First-principles data

antipolar o-ZrO2 (Pbca) doped with 6.25 cat.% Nb and with N on 3.12% of the anion sites, zero pressure, one Zr30Nb2O62N2 SQS by DFT-r2SCAN (remark: not checked against measurements) -> ΔE relative to the polar Pca2_1 phase -5.6 meV per formula unit
Sr+Mo co-substituted ZrO2 with the tetragonal P42/nmc structure (cation-site fractions: 3.12% Sr, 3.12% Mo), zero pressure, one Zr30SrMoO64 SQS by DFT-r2SCAN (remark: the same calculation in r2SCAN+rVV10 missed its lab check) -> ΔE relative to the polar Pca2_1 phase 2.2 meV per formula unit
lanthanum and phosphorus co-doped Hf0.5Zr0.5O2, monoclinic P21/c polymorph, 6.25% and 6.25% of cation sites respectively, zero pressure, one Hf14Zr14La2P2O64 SQS by DFT (LDA) (remark: not checked against measurements; the polar phase is strongly distorted; a more distorted form of the stress-free polar phase is lower) -> ΔE relative to the polar Pca2_1 phase -50.8 meV per formula unit
(Al, W):HfO2, antipolar orthorhombic Pbca, Al/(all cations) = 12.5%, W/(all cations) = 6.25%, zero pressure, one Hf26Al4W2O64 SQS by HSE06 on r²SCAN+rVV10 geometries (remark: not checked against measurements) -> ΔE relative to the polar Pca2_1 phase 36.7 meV per formula unit
monoclinic (P21/c) ZrO2 with Sc on 3.12% of the cation sites and Cl on 1.56% of the anion sites, stress-free, one quasi-random Zr31ScO63Cl cell by DFT (LDA) (remark: not checked against measurements) -> ΔE relative to the polar Pca2_1 phase -39.6 meV per formula unit
magnesium and tungsten co-doped HfO2, monoclinic P21/c polymorph, 6.25% and 6.25% of cation sites respectively, zero pressure, one Hf28Mg2W2O64 SQS by HSE06 on r²SCAN+rVV10 geometries (remark: not checked against measurements) -> ΔE relative to the polar Pca2_1 phase -62.5 meV per formula unit
strontium and tantalum co-doped Hf0.5Zr0.5O2, monoclinic P21/c polymorph, 6.25% and 12.5% of cation sites respectively, zero pressure, one Hf13Zr13Ta4Sr2O64 SQS by r²SCAN+rVV10 (remark: not checked against measurements) -> ΔE relative to the polar Pca2_1 phase -48.5 meV per formula unit
antipolar orthorhombic (Pbca) HfO2 with Y on 12.5% of the cation sites and compensating vacancies on 3.12% of the O sites, with the dopants filling adjacent cation planes in turn, normal to the polar phase's c axis, stress-free, Hf28Y4O62 cell by DFT-r2SCAN (remark: not checked against measurements; a more distorted form of the stress-free polar phase is lower) -> ΔE relative to the polar Pca2_1 phase -21.4 meV per formula unit
Al+Mo co-substituted HfO2 with the tetragonal P42/nmc structure (cation-site fractions: 12.5% Al, 6.25% Mo), zero pressure, one Hf26Al4Mo2O64 SQS by DFT (LDA) (remark: the same calculation in r2SCAN+rVV10 missed its lab check; the tetragonal cell is distorted, and is tetragonal only on average) -> ΔE relative to the polar Pca2_1 phase -37.7 meV per formula unit
Y+V co-substituted Hf0.5Zr0.5O2 with the tetragonal P42/nmc structure (cation-site fractions: 9.38% Y, 9.38% V), zero pressure, one Hf13Zr13Y3V3O64 SQS by DFT-r2SCAN (remark: the same calculation in r2SCAN+rVV10 missed its lab check; the polar phase is strongly distorted) -> ΔE relative to the polar Pca2_1 phase -23.6 meV per formula unit
non-polar orthorhombic (Pbcn) HfO2 with La on 6.25% of the cation sites and V on 6.25% of the cation sites, stress-free, one quasi-random Hf28La2V2O64 cell by r²SCAN+rVV10 (remark: not checked against measurements) -> ΔE relative to the polar Pca2_1 phase 28.7 meV per formula unit
Ge+Ce co-substituted Hf0.5Zr0.5O2 with the tetragonal P42/nmc structure (cation-site fractions: 6.25% Ge, 6.25% Ce), zero pressure, one Hf14Zr14Ge2Ce2O64 SQS by DFT (LDA) (remark: the same calculation in r2SCAN+rVV10 missed its lab check) -> ΔE relative to the polar Pca2_1 phase -51.5 meV per formula unit
tetragonal (P42/nmc) ZrO2 with Al on 3.12% of the cation sites and H on 1.56% of the anion sites, stress-free, one quasi-random Zr31AlO63H cell by DFT-PBEsol (remark: the same calculation in r2SCAN+rVV10 missed its lab check) -> ΔE relative to the polar Pca2_1 phase 15.2 meV per formula unit
monoclinic (P21/c) HfO2 with La on 12.5% of the cation sites and compensating vacancies on 3.12% of the O sites, with the dopants filling adjacent cation planes in turn, normal to the polar phase's a axis, stress-free, Hf28La4O62 cell by DFT-r2SCAN (remark: not checked against measurements) -> ΔE relative to the polar Pca2_1 phase -36.1 meV per formula unit
antipolar orthorhombic Hf0.5Zr0.5O2 (space group Pbca) in which lanthanum and cerium substitute for 6.25% and 3.12% of the cations, respectively, and 1.56% of the oxygen sites are left empty to compensate, zero pressure, one Zr15Hf14La2CeO63 SQS by HSE06 on r²SCAN+rVV10 geometries (remark: not checked against measurements) -> ΔE relative to the polar Pca2_1 phase -1.9 meV per formula unit
Tb:HfO2 in the non-polar Pbcn phase, with Tb on 6.25% of cation sites and compensating V_O on 1.56% of O sites, zero pressure, one Hf30Tb2O63 SQS by HSE06 on r²SCAN+rVV10 geometries (remark: not checked against measurements) -> ΔE relative to the polar Pca2_1 phase 30.3 meV per formula unit
Ca+Ta co-substituted HfO2 with the tetragonal P42/nmc structure (cation-site fractions: 6.25% Ca, 12.5% Ta), zero pressure, one Hf26Ta4Ca2O64 SQS by DFT-PBEsol (remark: the same calculation in r2SCAN+rVV10 missed its lab check; the tetragonal cell is distorted, and is tetragonal only on average) -> ΔE relative to the polar Pca2_1 phase 44.3 meV per formula unit
antipolar o-Hf0.5Zr0.5O2 (Pbca) doped with 12.5 cat.% Y and with F on 6.25% of the anion sites, zero pressure, one Hf14Zr14Y4O60F4 SQS by r²SCAN+rVV10 (remark: not checked against measurements) -> ΔE relative to the polar Pca2_1 phase -12.1 meV per formula unit
calcium and niobium co-doped ZrO2, monoclinic P21/c polymorph, 3.12% and 6.25% of cation sites respectively, zero pressure, one Zr29Nb2CaO64 SQS by r²SCAN+rVV10 (remark: not checked against measurements) -> ΔE relative to the polar Pca2_1 phase -31.3 meV per formula unit
P42/nmc-phase HfO2 with 3.12% Al and 3.12% Y cation substitution, compensated by vacancies on 1.56% of the O sites, zero pressure, one Hf30AlYO63 SQS by DFT (LDA) (remark: the same calculation in r2SCAN+rVV10 missed its lab check; the tetragonal cell is distorted, and is tetragonal only on average) -> ΔE relative to the polar Pca2_1 phase 20.5 meV per formula unit
antipolar orthorhombic HfO2 (space group Pbca) in which yttrium and titanium substitute for 12.5% and 6.25% of the cations, respectively, and 3.12% of the oxygen sites are left empty to compensate, zero pressure, one Hf26Y4Ti2O62 SQS by HSE06 on r²SCAN+rVV10 geometries (remark: not checked against measurements; the polar phase is strongly distorted) -> ΔE relative to the polar Pca2_1 phase -8.9 meV per formula unit
scandium and molybdenum co-doped HfO2, monoclinic P21/c polymorph, 6.25% and 3.12% of cation sites respectively, zero pressure, one Hf29Sc2MoO64 SQS by DFT (LDA) (remark: not checked against measurements) -> ΔE relative to the polar Pca2_1 phase -48.8 meV per formula unit
antipolar o-ZrO2 (Pbca) doped with 6.25 cat.% Al and with Cl on 3.12% of the anion sites, zero pressure, one Zr30Al2O62Cl2 SQS by DFT-r2SCAN (remark: not checked against measurements) -> ΔE relative to the polar Pca2_1 phase 14.8 meV per formula unit
monoclinic Hf0.5Zr0.5O2 of space group P21/c doped with Sc at a 3.12% cation-site fraction and H at a 1.56% anion-site fraction, zero pressure, one Zr16Hf15ScO63H SQS by r²SCAN+rVV10 (remark: not checked against measurements) -> ΔE relative to the polar Pca2_1 phase -40.7 meV per formula unit
antipolar orthorhombic (Pbca) Hf0.5Zr0.5O2 with La on 6.25% of cation sites, compensating vacancies on 1.56% and uncompensated vacancies on 1.56% of O sites, zero pressure, one Hf15Zr15La2O62 SQS by DFT-r2SCAN (remark: not checked against measurements) -> ΔE relative to the polar Pca2_1 phase -4.8 meV per formula unit
Mg+Mo co-substituted ZrO2 with the tetragonal P42/nmc structure (cation-site fractions: 6.25% Mg, 6.25% Mo), zero pressure, one Zr28Mg2Mo2O64 SQS by HSE06 on r²SCAN+rVV10 geometries (remark: the same calculation in r2SCAN+rVV10 missed its lab check) -> ΔE relative to the polar Pca2_1 phase -5.5 meV per formula unit
Ca+Mo co-substituted HfO2 with the tetragonal P42/nmc structure (cation-site fractions: 3.12% Ca, 3.12% Mo), zero pressure, one Hf30CaMoO64 SQS by DFT-PBEsol (remark: the same calculation in r2SCAN+rVV10 missed its lab check) -> ΔE relative to the polar Pca2_1 phase 43.1 meV per formula unit
Ho-doped m-Hf0.5Zr0.5O2 (P21/c), 12.5 cat% Ho, with 3.12% compensating O vacancies, zero pressure, one Hf14Zr14Ho4O62 SQS by DFT-PBEsol (remark: not checked against measurements) -> ΔE relative to the polar Pca2_1 phase -29.2 meV per formula unit
Ga-doped m-Hf0.75Zr0.25O2 (P21/c), 6.25 cat% Ga, with 1.56% compensating O vacancies, zero pressure, one Hf23Zr7Ga2O63 SQS by DFT (LDA) (remark: not checked against measurements) -> ΔE relative to the polar Pca2_1 phase -42.3 meV per formula unit
Eu-doped tetragonal (P42/nmc) Hf0.5Zr0.5O2 with Eu on 6.25% of cation sites and compensating vacancies on 1.56% of O sites, zero pressure, one Hf15Zr15Eu2O63 SQS by r²SCAN+rVV10 (remark: this method missed its lab check) -> ΔE relative to the polar Pca2_1 phase 19.0 meV per formula unit
antipolar orthorhombic (Pbca) Hf0.5Zr0.5O2 with Ba on 6.25% of the cation sites and Ta on 12.5% of the cation sites, stress-free, one quasi-random Hf13Zr13Ta4Ba2O64 cell by HSE06 on r²SCAN+rVV10 geometries (remark: not checked against measurements) -> ΔE relative to the polar Pca2_1 phase -12.7 meV per formula unit
monoclinic ZrO2 of space group P21/c doped with Y at a 6.25% cation-site fraction and H at a 3.12% anion-site fraction, zero pressure, one Zr30Y2O62H2 SQS by DFT (LDA) (remark: not checked against measurements) -> ΔE relative to the polar Pca2_1 phase -32.5 meV per formula unit